First-principles data

RhTi5 [P4/mmm, No. 123]
functional: PET-OMAD-S (machine-learned potential)
Voigt–Reuss–Hill shear modulus: 40.87 GPa
Hill Young's modulus E_H: 109.9 GPa
single-crystal elastic constant C11: 172.9 GPa
single-crystal elastic constant C12: 96.77 GPa
single-crystal elastic constant C13: 96.68 GPa
single-crystal elastic constant C33: 139.9 GPa

Yb2ScInO [P4/mmm]
functional: MACE-MPA-0 (machine-learned potential)
Voigt–Reuss–Hill shear modulus: 39.01 GPa
Hill Young's modulus E_H: 95.71 GPa
single-crystal elastic constant C11: 102.0 GPa
single-crystal elastic constant C12: 23.46 GPa
single-crystal elastic constant C13: 45.98 GPa
single-crystal elastic constant C33: 91.42 GPa

HfRuCoP2 [I-4m2]
functional: PET-OMat-S (machine-learned potential)
Voigt–Reuss–Hill shear modulus: 69.20 GPa
Hill Young's modulus E_H: 186.6 GPa
single-crystal elastic constant C11: 285.3 GPa
single-crystal elastic constant C12: 145.6 GPa
single-crystal elastic constant C13: 161.0 GPa
single-crystal elastic constant C33: 347.8 GPa

CuIr2Sc3 [P4/mmm, No. 123]
functional: PET-OMAD-S (machine-learned potential)
Voigt–Reuss–Hill shear modulus: 61.77 GPa
Hill Young's modulus E_H: 159.8 GPa
single-crystal elastic constant C11: 197.9 GPa
single-crystal elastic constant C12: 95.04 GPa
single-crystal elastic constant C13: 97.69 GPa
single-crystal elastic constant C33: 182.7 GPa